Compound  Symmetry  Case  Functional  Remark  Highest zone-center phonon [cm-1]  experiment
Be₂InN₂Cl  No. 187  -  SevenNet-l3i5+D3(BJ) (machine-learned potential)  without LO-TO splitting  726  -
InS  -  sheet  MACE-MPA-0 (machine-learned potential)  without LO-TO splitting  283  -
CdMnSe₂  No. 156  -  PET-OMat-S (machine-learned potential)  not the ground state; without LO-TO splitting  201  -
SiSn  F-43m  +2% uniaxial strain along [111], other dimensions held  GGA-PBE  without LO-TO splitting  329  -
ScInN₂  No. 5  -  GGA-PBE  without LO-TO splitting  564  -
SrGa₂  No. 191  ε_[11̄00] = -4.5%, uniaxial  optB88-vdW  without LO-TO splitting  243  -
PtTe2  P-3m1  -  r²SCAN+rVV10  without LO-TO splitting  169  -
cubic CsO₄Cl  -  (001) in-plane biaxial strain of +1.6%  GGA-PBE  without LO-TO splitting  1013  -
TiPtSi  No. 62  (001) in-plane biaxial strain of +0.8%  PET-OMAD-S (machine-learned potential)  without LO-TO splitting  423  -
GeBiSbSe₄  -  isolated sheet  DFT-LDA  without LO-TO splitting  217  -
α-SnO  No. 129  -  DFT-LDA  without LO-TO splitting  473  -
TiO₂  No. 154  (0001) in-plane biaxial strain of +1.6%  PET-OMAD-S (machine-learned potential)  without LO-TO splitting  956  unstrained TiO2 (rutile, P42/mnm): highest zone-centre phonon 826 cm⁻¹ (single crystal, B2g mode)